r2SCAN run on Sc4Ti2C3S3 (C2/c) finished: Drude plasma frequency = 3.16 eV, rms Fermi velocity ⟨v_F²⟩^(1/2) = 4.08 ×10⁵ m/s, λ × ρ0 = 20.8 ×10⁻¹⁶ Ω m², ωp,min = 0.61 eV, plasma frequency along the direction where it is highest = 3.91 eV, product of bulk resistivity and mean free path (ρ0λ) along the optimal axis = 13.7 ×10⁻¹⁶ Ω m²
r2SCAN run on Pd8SnBi2 (Immm) finished: Drude plasma frequency = 4.78 eV, rms Fermi velocity ⟨v_F²⟩^(1/2) = 6.41 ×10⁵ m/s, λ × ρ0 = 15.0 ×10⁻¹⁶ Ω m², ωp,min = 3.72 eV, plasma frequency along the direction where it is highest = 6.13 eV, product of bulk resistivity and mean free path (ρ0λ) along the optimal axis = 10.2 ×10⁻¹⁶ Ω m²
r2SCAN run on TiTa3Mo4 (P4/mmm) finished: Drude plasma frequency = 7.44 eV, rms Fermi velocity ⟨v_F²⟩^(1/2) = 5.83 ×10⁵ m/s, λ × ρ0 = 5.88 ×10⁻¹⁶ Ω m², ωp,min = 7.34 eV, plasma frequency along the direction where it is highest = 7.65 eV, product of bulk resistivity and mean free path (ρ0λ) along the optimal axis = 5.83 ×10⁻¹⁶ Ω m²
r2SCAN run on Y2Mg17Ru4 (I-42m) finished: Drude plasma frequency = 2.12 eV, rms Fermi velocity ⟨v_F²⟩^(1/2) = 2.67 ×10⁵ m/s, λ × ρ0 = 32.7 ×10⁻¹⁶ Ω m², ωp,min = 1.78 eV, plasma frequency along the direction where it is highest = 2.27 eV, product of bulk resistivity and mean free path (ρ0λ) along the optimal axis = 30.4 ×10⁻¹⁶ Ω m²
r2SCAN run on CuNiRhS4 (Imma) finished: Drude plasma frequency = 1.12 eV, rms Fermi velocity ⟨v_F²⟩^(1/2) = 1.63 ×10⁵ m/s, λ × ρ0 = 79.4 ×10⁻¹⁶ Ω m², ωp,min = 0.95 eV, plasma frequency along the direction where it is highest = 1.27 eV, product of bulk resistivity and mean free path (ρ0λ) along the optimal axis = 65.4 ×10⁻¹⁶ Ω m²
r²SCAN+rVV10 run on RbAgI3 (Cmc21) finished: Drude plasma frequency = 2.94 eV, rms Fermi velocity ⟨v_F²⟩^(1/2) = 11.5 ×10⁵ m/s, λ × ρ0 = 65.2 ×10⁻¹⁶ Ω m², ωp,min = 0.10 eV, plasma frequency along the direction where it is highest = 5.09 eV, product of bulk resistivity and mean free path (ρ0λ) along the optimal axis = 21.8 ×10⁻¹⁶ Ω m²
r2SCAN run on YMgCu2 (Amm2) finished: Drude plasma frequency = 4.91 eV, rms Fermi velocity ⟨v_F²⟩^(1/2) = 5.16 ×10⁵ m/s, λ × ρ0 = 11.9 ×10⁻¹⁶ Ω m², ωp,min = 3.87 eV, plasma frequency along the direction where it is highest = 5.61 eV, product of bulk resistivity and mean free path (ρ0λ) along the optimal axis = 9.53 ×10⁻¹⁶ Ω m²
r2SCAN run on MgNbNiIr (F-43m) finished: Drude plasma frequency = 0.55 eV, rms Fermi velocity ⟨v_F²⟩^(1/2) = 1.79 ×10⁵ m/s, λ × ρ0 = 328 ×10⁻¹⁶ Ω m²